DFT results

According to optB86b-vdW on r2SCAN geometries, Ir migration by the vacancy mechanism in Ni3Si (Pm-3m) (on Ni's site, paired with a vacancy of Ni) (remark: not checked against measurements) has a solute-vacancy binding energy (positive if they attract) of 0.16 eV. According to r2SCAN ΔSCF on r2SCAN+rVV10 geometries, an F atom (in C5HF6O2, which has no bond to the surface; bonded to C; one of 6 alike) of reacted hexafluoroacetylacetone (enol) (split into C5HF6O2 (with no bond to the surface) and H (on N)) on GaN(0001) with 75% NH<sub>2</sub> and 25% NH<sub>3</sub> on the top-layer Ga sites (surface concentration Γ = 0.95 nm⁻²) (remark: its lab check passed, but had no case like this; the slab has an unscreened polarization field; the slab's own field lowers the top's lines by roughly 0.2 eV against the substrate's; other products may be lower) has a core-level F 1s binding energy (from the vacuum level of the adsorbate-free surface, calibrated to one measured line) of 692.08 eV.